Relaxed structures from a DFT study of Cu on Si's site at the 30° Shockley partial in Si (Fd-3m)

They can include metastable forms and reference structures, such as a clean host or a free molecule. Learned potentials proposed many of the starting structures, and made any amorphous part.

The defect in the dipole's cell (CuSi575, charge -1), relaxed in r2SCAN:
576
Lattice="20.5541 -18.8822 0.9265 19.5229 18.8822 -0.7957 0 0 15.3992" pbc="T T T"
Si 11.986 6.651 -0.265
Si 11.997 9.031 -0.304
Si 27.565 9.822 -0.276
Si 25.384 6.668 -0.179
Si 25.361 9.017 -0.191
Si 14.235 9.813 -0.194
Si 14.255 12.181 -0.175
Si 16.55 3.539 -0.076
Si 23.227 3.526 -0.069
Si 16.5 5.894 -0.145
Si 23.174 5.879 -0.125
Si 18.727 6.668 -0.119
Si 18.707 9.025 -0.136
Si 20.931 9.806 -0.135
Si 20.938 12.163 -0.107
Si 23.158 12.948 -0.135
Si 16.498 12.955 -0.114
Si 23.192 15.304 -0.07
Si 21.019 2.737 -0.04
Si 16.557 15.314 -0.043
Si 18.8 16.107 -0.021
Si 12.379 -0.41 0.141
Si 18.914 -0.402 0.095
Si 14.55 0.393 0.071
Si 21.119 0.382 0.072
Si 19.051 -2.757 0.2
Si 12.42 -2.778 0.263
Si 25.755 -2.751 0.264
Si 28.083 -6.662 0.42
Si 10.285 -6.037 0.429
Si 10.282 -3.728 0.432
Si 8.046 -6.729 0.549
Si 30.318 -5.837 0.514
Si 30.326 -3.445 0.451
Si 5.878 -2.779 0.667
Si 32.597 -2.716 0.831
Si 5.954 -0.399 0.844
Si 3.789 0.398 0.928
Si 39.551 -0.407 1.058
Si 37.36 0.399 1.113
Si 4.07 2.747 1.143
Si 6.334 3.527 1.24
Si 32.819 -0.375 1.278
Si 6.38 5.892 1.319
Si 33.115 3.608 1.425
Si 33.136 5.947 1.467
Si 8.627 6.646 1.522
Si 30.907 2.871 1.648
Si 28.702 6.714 1.602
Si 28.683 9.053 1.619
Si 10.869 9.84 1.59
Si 9.185 -0.626 1.714
Si 10.951 2.694 1.682
Si 13.138 5.881 1.686
Si 26.507 5.892 1.734
Si 15.36 9.034 1.743
Si 24.255 9.797 1.746
Si 13.174 3.518 1.766
Si 26.548 3.538 1.788
Si 19.844 5.879 1.814
Si 15.368 6.672 1.764
Si 22.062 6.662 1.802
Si 22.039 9.015 1.787
Si 17.592 9.811 1.787
Si 24.253 12.146 1.772
Si 17.606 12.171 1.814
Si 19.836 12.954 1.828
Si 28.827 -0.383 1.947
Si 24.477 0.383 1.947
Si 17.68 2.744 1.869
Si 24.35 2.738 1.856
Si 19.899 3.524 1.874
Si 19.886 15.312 1.898
Si 22.112 16.106 1.879
Si 15.596 -0.398 2.044
Si 22.272 -0.411 1.989
Si 11.245 0.367 2.037
Si 17.802 0.39 2.014
Si 17.965 -16.113 2.084
Si 20.191 -15.318 2.064
Si 20.239 -12.961 2.132
Si 20.176 -3.552 2.137
Si 15.723 -2.751 2.127
Si 22.393 -2.765 2.138
Si 15.824 -12.157 2.187
Si 22.471 -12.182 2.158
Si 15.821 -9.807 2.209
Si 22.471 -9.823 2.225
Si 18.038 -9.029 2.163
Si 18.014 -6.675 2.18
Si 13.567 -5.905 2.234
Si 20.238 -5.911 2.216
Si 13.525 -3.551 2.188
Si 26.896 -3.535 2.232
Si 11.379 -9.066 2.328
Si 24.707 -9.052 2.272
Si 24.695 -6.689 2.252
Si 26.928 -5.899 2.319
Si 9.168 -2.886 2.324
Si 29.12 -2.71 2.308
Si 30.888 0.611 2.263
Si 29.191 -9.852 2.419
Si 11.372 -6.728 2.363
Si 31.442 -6.659 2.475
Si 6.941 -5.96 2.495
Si 6.96 -3.622 2.542
Si 33.693 -5.904 2.668
Si 33.741 -3.539 2.739
Si 7.255 0.362 2.694
Si 36.01 -2.772 2.816
Si 2.717 -0.407 2.852
Si 0.525 0.397 2.902
Si 36.288 -0.417 3.032
Si 34.123 0.383 3.126
Si 7.478 2.703 3.15
Si 34.2 2.764 3.3
Si 32.028 6.715 3.413
Si 9.748 3.432 3.538
Si 29.791 3.712 3.54
Si 9.754 5.824 3.481
Si 29.789 6.021 3.538
Si 11.993 9.032 3.539
Si 11.989 6.65 3.582
Si 27.583 9.807 3.578
Si 14.318 2.737 3.732
Si 27.653 2.762 3.714
Si 16.496 5.885 3.704
Si 23.184 5.878 3.724
Si 18.723 6.665 3.731
Si 25.395 6.67 3.669
Si 18.708 9.023 3.713
Si 25.369 9.021 3.661
Si 14.231 9.817 3.655
Si 20.932 9.807 3.715
Si 14.25 12.186 3.679
Si 20.944 12.165 3.741
Si 23.167 12.95 3.713
Si 16.493 12.957 3.742
Si 27.691 0.394 3.844
Si 21.027 2.735 3.808
Si 16.544 3.528 3.772
Si 23.235 3.523 3.779
Si 16.546 15.317 3.817
Si 23.214 15.308 3.776
Si 18.787 16.109 3.837
Si 18.955 -0.403 3.93
Si 25.52 -0.411 3.922
Si 21.16 0.381 3.91
Si 21.277 -16.119 3.981
Si 23.528 -15.351 3.998
Si 16.883 -15.314 4.034
Si 19.056 -2.758 4.049
Si 12.225 -0.429 4.047
Si 14.438 0.387 3.951
Si 16.919 -12.957 4.095
Si 23.592 -13.005 4.06
Si 19.138 -12.173 4.068
Si 19.132 -9.816 4.088
Si 14.688 -9.026 4.132
Si 14.686 -6.677 4.147
Si 16.895 -5.885 4.099
Si 23.514 -3.564 4.088
Si 16.844 -3.535 4.051
Si 12.414 -2.775 4.12
Si 25.733 -2.761 4.12
Si 25.819 -12.196 4.161
Si 12.492 -9.835 4.223
Si 25.813 -9.829 4.223
Si 21.368 -9.079 4.188
Si 21.335 -6.716 4.168
Si 23.557 -5.924 4.167
Si 28.064 -9.049 4.319
Si 28.072 -6.669 4.275
Si 10.243 -5.917 4.286
Si 10.224 -3.555 4.296
Si 30.337 -3.457 4.296
Si 8.045 -6.729 4.402
Si 30.316 -5.846 4.362
Si 5.918 -2.795 4.51
Si 6.132 -0.433 4.633
Si 32.624 -2.734 4.662
Si 3.925 0.388 4.739
Si 30.931 0.605 4.72
Si 32.986 -0.402 5.027
Si 39.492 -0.405 4.95
Si 37.297 0.397 5.016
Si 4.085 2.751 4.996
Si 6.348 3.516 5.075
Si 33.133 3.611 5.247
Si 6.388 5.884 5.162
Si 33.143 5.948 5.313
Si 30.933 2.859 5.37
Si 8.632 6.644 5.367
Si 10.875 9.842 5.436
Si 10.923 2.681 5.547
Si 13.128 5.87 5.538
Si 28.699 6.718 5.502
Si 28.689 9.056 5.499
Si 13.159 3.502 5.62
Si 26.541 3.54 5.639
Si 26.502 5.894 5.592
Si 15.362 6.663 5.613
Si 22.064 6.661 5.647
Si 15.356 9.026 5.589
Si 22.039 9.014 5.635
Si 17.59 9.806 5.634
Si 24.254 9.795 5.597
Si 24.249 12.144 5.626
Si 28.982 -0.368 5.696
Si 17.684 2.746 5.714
Si 24.344 2.736 5.714
Si 19.901 3.525 5.72
Si 19.846 5.88 5.661
Si 17.61 12.166 5.66
Si 19.84 12.953 5.674
Si 19.893 15.311 5.741
Si 22.122 16.108 5.72
Si 15.631 -0.399 5.849
Si 17.827 0.394 5.832
Si 24.438 0.38 5.842
Si 17.955 -16.116 5.944
Si 20.181 -15.322 5.92
Si 22.243 -0.419 5.868
Si 20.243 -12.969 5.982
Si 15.827 -12.151 6.033
Si 22.491 -12.242 5.975
Si 15.78 -9.805 6.043
Si 17.975 -9.018 5.985
Si 17.998 -6.667 6.023
Si 13.532 -3.555 6.038
Si 20.166 -3.566 5.989
Si 15.729 -2.752 5.971
Si 22.38 -2.776 5.994
Si 11.09 0.349 5.987
Si 24.643 -9.084 6.142
Si 24.665 -6.714 6.119
Si 13.573 -5.907 6.079
Si 20.228 -5.929 6.103
Si 26.901 -3.533 6.079
Si 29.14 -2.703 6.142
Si 22.407 -9.935 6.151
Si 11.388 -9.069 6.163
Si 11.377 -6.732 6.166
Si 26.91 -5.906 6.17
Si 29.203 -9.855 6.26
Si 31.441 -6.657 6.325
Si 9.143 -2.875 6.302
Si 6.936 -5.962 6.35
Si 6.943 -3.624 6.421
Si 33.687 -5.896 6.524
Si 33.729 -3.527 6.605
Si 7.092 0.392 6.649
Si 35.992 -2.761 6.676
Si 2.777 -0.405 6.651
Si 0.586 0.404 6.714
Si 36.155 -0.396 6.93
Si 9.142 -0.623 6.959
Si 33.949 0.429 7.039
Si 7.449 2.722 7.021
Si 34.17 2.794 7.157
Si 9.747 5.83 7.335
Si 32.034 6.717 7.262
Si 9.733 3.442 7.394
Si 29.851 3.541 7.376
Si 29.835 5.903 7.381
Si 11.985 6.651 7.433
Si 11.994 9.031 7.387
Si 27.568 9.823 7.429
Si 25.385 6.667 7.522
Si 25.364 9.017 7.512
Si 14.233 9.812 7.501
Si 14.257 12.18 7.522
Si 27.844 0.41 7.635
Si 14.331 2.738 7.578
Si 27.66 2.758 7.556
Si 16.551 3.534 7.62
Si 23.227 3.526 7.63
Si 16.5 5.89 7.553
Si 23.174 5.879 7.575
Si 18.727 6.667 7.579
Si 18.707 9.024 7.563
Si 20.931 9.806 7.565
Si 20.938 12.163 7.593
Si 23.158 12.949 7.565
Si 16.499 12.956 7.585
Si 23.192 15.305 7.631
Si 25.629 -0.411 7.739
Si 21.019 2.736 7.658
Si 16.559 15.315 7.656
Si 18.801 16.111 7.679
Si 21.293 -16.108 7.827
Si 19.215 -9.708 7.811
Si 12.379 -0.411 7.841
Si 18.911 -0.397 7.789
Si 14.551 0.391 7.77
Si 21.118 0.382 7.77
Si 16.874 -15.293 7.884
Si 23.537 -15.326 7.858
Si 23.586 -12.97 7.931
Si 16.945 -12.927 7.938
Si 19.167 -12.087 7.889
Si 23.511 -3.577 7.936
Si 16.836 -3.534 7.907
Si 19.045 -2.748 7.892
Si 25.828 -12.197 8.008
Si 25.848 -9.827 8.048
Si 14.708 -9.029 8
Cu 21.391 -9.028 7.983
Si 14.68 -6.679 8.003
Si 23.507 -5.951 8.026
Si 16.89 -5.887 7.955
Si 12.422 -2.779 7.964
Si 25.739 -2.766 7.965
Si 12.495 -9.818 8.086
Si 21.261 -6.752 8.085
Si 28.08 -6.665 8.116
Si 10.288 -6.036 8.13
Si 10.284 -3.728 8.132
Si 30.325 -3.445 8.148
Si 28.085 -9.047 8.156
Si 30.316 -5.837 8.211
Si 8.048 -6.728 8.251
Si 5.877 -2.775 8.367
Si 32.596 -2.712 8.528
Si 5.952 -0.394 8.546
Si 3.788 0.408 8.636
Si 39.552 -0.402 8.759
Si 37.365 0.414 8.811
Si 4.067 2.761 8.859
Si 6.335 3.529 8.944
Si 32.822 -0.369 8.977
Si 6.381 5.894 9.021
Si 33.123 3.618 9.123
Si 33.152 5.958 9.164
Si 8.629 6.647 9.223
Si 30.914 2.879 9.347
Si 28.704 6.716 9.302
Si 28.69 9.054 9.325
Si 10.877 9.842 9.285
Si 9.186 -0.625 9.415
Si 10.95 2.694 9.382
Si 13.137 5.882 9.384
Si 26.509 5.894 9.434
Si 15.357 9.033 9.44
Si 24.254 9.797 9.447
Si 13.174 3.518 9.465
Si 26.551 3.541 9.487
Si 19.844 5.88 9.513
Si 15.368 6.67 9.462
Si 22.061 6.662 9.501
Si 22.038 9.015 9.486
Si 17.589 9.811 9.485
Si 24.253 12.146 9.471
Si 17.605 12.171 9.512
Si 19.835 12.955 9.527
Si 28.832 -0.377 9.645
Si 24.479 0.389 9.645
Si 17.679 2.746 9.568
Si 24.353 2.742 9.555
Si 19.898 3.525 9.572
Si 19.885 15.313 9.597
Si 22.11 16.109 9.579
Si 15.595 -0.397 9.745
Si 22.275 -0.402 9.687
Si 11.246 0.368 9.737
Si 17.801 0.394 9.713
Si 17.977 -16.094 9.779
Si 20.2 -15.276 9.754
Si 20.267 -12.905 9.804
Si 22.496 -12.101 9.835
Si 22.577 -9.725 9.805
Si 18.102 -9.007 9.801
Si 20.161 -3.489 9.849
Si 15.723 -2.751 9.83
Si 22.393 -2.753 9.833
Si 15.844 -12.139 9.878
Si 15.867 -9.789 9.895
Si 18.014 -6.658 9.882
Si 24.711 -6.687 9.942
Si 13.57 -5.904 9.938
Si 20.211 -5.822 9.924
Si 13.526 -3.551 9.891
Si 26.902 -3.528 9.928
Si 11.39 -9.065 10.039
Si 24.788 -9.048 10.001
Si 26.937 -5.89 10.015
Si 9.169 -2.886 10.024
Si 29.125 -2.703 10.005
Si 30.893 0.619 9.959
Si 29.204 -9.851 10.113
Si 11.375 -6.727 10.065
Si 31.448 -6.657 10.169
Si 6.942 -5.958 10.195
Si 6.96 -3.619 10.242
Si 33.697 -5.901 10.364
Si 33.744 -3.535 10.436
Si 7.257 0.364 10.395
Si 36.013 -2.766 10.513
Si 2.713 -0.403 10.553
Si 0.526 0.414 10.599
Si 36.293 -0.409 10.728
Si 34.128 0.391 10.824
Si 7.479 2.704 10.851
Si 34.208 2.773 10.998
Si 32.038 6.72 11.11
Si 9.749 3.433 11.239
Si 29.796 3.719 11.238
Si 9.755 5.825 11.182
Si 29.796 6.028 11.236
Si 11.994 9.033 11.24
Si 11.989 6.651 11.283
Si 27.583 9.808 11.278
Si 14.318 2.738 11.432
Si 27.658 2.769 11.413
Si 16.495 5.886 11.404
Si 23.185 5.88 11.423
Si 18.722 6.665 11.43
Si 25.395 6.672 11.368
Si 18.705 9.023 11.412
Si 25.369 9.022 11.36
Si 14.231 9.817 11.354
Si 20.93 9.807 11.414
Si 14.25 12.187 11.377
Si 20.943 12.165 11.44
Si 23.166 12.949 11.411
Si 16.493 12.959 11.44
Si 27.698 0.402 11.542
Si 21.028 2.741 11.507
Si 16.544 3.528 11.473
Si 23.237 3.527 11.478
Si 16.547 15.319 11.514
Si 23.213 15.307 11.474
Si 18.787 16.113 11.534
Si 18.949 -0.377 11.64
Si 25.526 -0.4 11.619
Si 21.161 0.388 11.609
Si 21.276 -16.095 11.673
Si 16.892 -15.299 11.728
Si 23.52 -15.305 11.708
Si 19.156 -12.148 11.748
Si 19.184 -9.79 11.749
Si 12.226 -0.428 11.747
Si 14.438 0.389 11.653
Si 16.936 -12.941 11.787
Si 23.577 -12.939 11.766
Si 14.736 -9.025 11.835
Si 21.421 -9.023 11.757
Si 21.347 -6.668 11.823
Si 16.899 -5.887 11.805
Si 23.577 -5.899 11.848
Si 16.846 -3.534 11.757
Si 23.525 -3.544 11.78
Si 12.415 -2.774 11.822
Si 19.046 -2.722 11.758
Si 25.745 -2.747 11.816
Si 25.826 -12.186 11.866
Si 12.525 -9.831 11.927
Si 25.892 -9.821 11.924
Si 14.692 -6.677 11.852
Si 28.116 -9.04 12.028
Si 28.094 -6.66 11.966
Si 10.244 -5.916 11.987
Si 10.225 -3.555 11.996
Si 30.345 -3.45 11.992
Si 8.046 -6.728 12.102
Si 30.33 -5.838 12.058
Si 5.916 -2.792 12.209
Si 6.13 -0.43 12.332
Si 32.629 -2.73 12.359
Si 3.923 0.396 12.436
Si 30.937 0.614 12.416
Si 39.493 -0.399 12.645
Si 32.99 -0.399 12.723
Si 37.3 0.405 12.714
Si 4.081 2.762 12.691
Si 6.347 3.518 12.777
Si 33.139 3.617 12.944
Si 6.388 5.886 12.864
Si 33.15 5.955 13.011
Si 30.938 2.867 13.068
Si 8.635 6.645 13.07
Si 10.886 9.844 13.145
Si 10.924 2.681 13.247
Si 13.128 5.872 13.238
Si 28.701 6.72 13.199
Si 28.693 9.057 13.196
Si 13.159 3.504 13.32
Si 26.544 3.545 13.338
Si 26.504 5.897 13.291
Si 15.362 6.664 13.313
Si 22.063 6.662 13.347
Si 15.354 9.027 13.29
Si 22.036 9.015 13.334
Si 17.589 9.806 13.334
Si 24.251 9.795 13.294
Si 24.248 12.144 13.325
Si 28.99 -0.358 13.395
Si 24.346 2.742 13.413
Si 17.682 2.753 13.42
Si 19.901 3.527 13.421
Si 19.846 5.881 13.361
Si 17.608 12.166 13.359
Si 19.838 12.953 13.373
Si 19.892 15.311 13.438
Si 22.121 16.105 13.417
Si 17.824 0.404 13.543
Si 24.444 0.389 13.54
Si 17.959 -16.106 13.64
Si 20.187 -15.305 13.617
Si 15.631 -0.398 13.551
Si 22.247 -0.405 13.566
Si 20.242 -12.946 13.675
Si 22.473 -12.16 13.699
Si 15.838 -12.148 13.728
Si 22.487 -9.799 13.73
Si 18.064 -9.022 13.695
Si 18.017 -6.67 13.729
Si 20.236 -5.891 13.747
Si 13.533 -3.556 13.74
Si 20.174 -3.536 13.683
Si 15.729 -2.752 13.673
Si 22.391 -2.757 13.686
Si 11.09 0.349 13.687
Si 15.842 -9.799 13.753
Si 24.727 -9.036 13.811
Si 24.713 -6.672 13.79
Si 13.575 -5.909 13.781
Si 26.917 -3.513 13.775
Si 29.153 -2.691 13.841
Si 11.395 -9.069 13.857
Si 11.379 -6.732 13.866
Si 26.948 -5.881 13.862
Si 29.219 -9.853 13.975
Si 31.444 -6.655 14.026
Si 6.935 -5.961 14.048
Si 9.142 -2.875 14.001
Si 6.942 -3.624 14.119
Si 33.689 -5.895 14.224
Si 33.73 -3.526 14.303
Si 2.776 -0.408 14.345
Si 7.091 0.392 14.348
Si 35.993 -2.761 14.375
Si 0.585 0.402 14.412
Si 36.154 -0.396 14.627
Si 9.142 -0.623 14.657
Si 33.945 0.424 14.739
Si 7.45 2.721 14.72
Si 34.162 2.786 14.857
Si 9.749 5.83 15.036
Si 32.035 6.717 14.959
Si 9.734 3.441 15.094
Si 29.853 3.543 15.075
Si 29.835 5.904 15.079
Si 27.849 0.416 15.335
Si 14.331 2.74 15.278
Si 27.662 2.762 15.256
Si 25.636 -0.401 15.438
Si 21.289 -16.11 15.522
Si 16.865 -15.313 15.586
Si 23.53 -15.32 15.551
Si 16.914 -12.954 15.644
Si 23.579 -12.958 15.623
Si 19.138 -12.169 15.614
Si 19.15 -9.811 15.632
Si 16.841 -3.538 15.606
Si 23.529 -3.543 15.63
Si 25.824 -12.194 15.707
Si 14.715 -9.033 15.691
Si 21.378 -9.037 15.674
Si 14.684 -6.683 15.702
Si 21.35 -6.68 15.683
Si 16.896 -5.893 15.654
Si 23.579 -5.902 15.703
Si 12.499 -9.819 15.778
Si 25.839 -9.824 15.752
Si 28.08 -9.044 15.863
